Calculated properties

1. Cu2In3 (P-3m1): BEEF-vdW heat of formation 0.07 eV per atom
2. Mg4Pt3AuSb4 (P-43m): PET-OMAD-S (machine-learned potential) Hill shear modulus 35.48 GPa, VRH Young's modulus 93.92 GPa, highest Gamma-point phonon wavenumber of the calculated cell 244.0 1/cm, mixing enthalpy with respect to F-43m MgPtSb and F-43m MgAuSb -10.81 meV/atom, Poisson's ratio (Voigt–Reuss–Hill average) 0.324, polycrystalline P-wave velocity 3.886 km s⁻¹
3. Ge13C (I-4m2), +2% biaxial strain in the (001) plane, other dimensions held: HSE06 calculated electronic band gap 0.00 eV
4. Ca3PN3 (P4/mmm), on the lattice of Ca3BN3: HSEsol calculated electronic band gap 0.00 eV